Calculated properties

formula  functional  remark  result
cleavage of the Pt(CO)$_2$–Cl bond in gas-phase PtCl(CO)$_2$  B2GP-PLYP-D3(BJ)//ωB97X-D3(BJ)  not checked against measurements  0 K bond dissociation energy 1.92 eV
decomposition of surface-bound SiCl$_2$ to surface-bound SiCl and chlorine adatom on Rh(111)  r²SCAN+rVV10//rev-vdW-DF2  the same calculation in rev-vdW-DF2 missed its lab check; the slab's lower magnetic state isn't used  forward activation barrier from the adsorbed reactant 0.14 eV; transition-state energy relative to the gas-phase reactant -3.87 eV